crystal; space group; case; method; remark; result
BaPdGe3; -; film with its surfaces parallel to the (100) planes, roughly 9 Å in thickness, outermost Pd sites occupied by Rh; DFT-r2SCAN; -; WF 3.64 eV
TlMnCl3(001) surface; Pnma; 7.2 Å thick film; r²SCAN+rVV10; -; γ_surf 0.26 J/m2
Cd5SSe4; I-4m2; (100) surface, 4.3 Å film; PET-MAD-S 1.6 (machine-learned potential); -; γ_surf 0.32 J/m2
Ca3Pd2Ag7; R-3m; -; DFT-PBEsol; -; "c33 136.1 GPa; c44 26.97 GPa; νH 0.335"
ScGaO3(001) surface; C2/c; 5.3 Å thick film; HISS; -; calculated band-gap energy 5.47 eV
Ti6VRh5; C2/m; Cu substituting for Rh (next to 4 Rh, 8 Ti and 2 V), 1 in 15; DFT-HSE06; -; energy of substitution 1.81 eV
RbKC2O2; Cmcm; -; SevenNet-0 (machine-learned potential); -; ΔEf -0.97 eV atom⁻¹
Nb5Ru6Pt; C2/m; Ta(Nb) defect (site 3 of 3), 1/10 substitution; r²SCAN+SOC; -; electronic DOS in a window of about ±0.4 eV centered on the Fermi energy 0.662 states/eV per atom
Mg4Pd2GaAl; P-6m2; In(Pd) defect (next to 3 Al and 8 Mg), 1/8 substitution; r²SCAN+SOC; doubtful; electronic DOS in a window of about ±0.4 eV centered on the Fermi energy 0.227 states/eV per atom
Zr2Pd9Ge; P4/mmm; -; DFT-HSE06; -; electronic DOS in a window of about ±0.4 eV centered on the Fermi energy 0.165 states/eV per atom
Mo2Co5Rh; Amm2; -; DFT-HSE06; -; total magnetic moment per atom 0.81 μ_B/atom
NiSn6Bi(110) surface; C2/m; 17.1 Å thick film; SG4; -; electronic DOS in a window of about ±0.2 eV centered on the Fermi energy 0.462 states/eV per atom